At the DFT-LDA level, Ga2PbO4 [Cc, #9] ((001) plane strained biaxially by -0.75%) (remark: doubtful) shows a CBM effective mass of 1.09 m₀.